Calculated properties

| Formula | Symmetry | Theory | Remark | Result |
|---|---|---|---|---|
| BaCeAlS4 | P21/m | r2SCAN+rVV10 | - | conduction-band density-of-states effective mass 30 mₑ; effective density of states in the conduction band at 300 K 4.2e+21 cm⁻³; separation between the lowest conduction band and the next one of the same spin 0.01 eV; valence band DOS mass 22 mₑ; effective valence band density of states (300 K) 2.6e+21 cm⁻³; ΔE to next VB (same spin) 0.02 eV |
| C5H11MnNO6 | Cc | r2SCAN+U+rVV10 | - | closest N–H contact distance 1.04 Å; closest H–C contact distance 1.09 Å; closest C–O contact distance 1.25 Å; closest Mn–O contact distance 2.16 Å |
| Y2CoNiGe4 | Amm2 | r2SCAN meta-GGA | - | density of states at the Fermi level 0.44 per eV per atom |
| Dy8CoGa3 | P63mc | r2SCAN meta-GGA | 4f levels left out | energy above the convex hull 0.0 meV per atom; volumetric mass density 8.80 g/cc; total moment (4f moments not included) 0.00 μB per formula unit |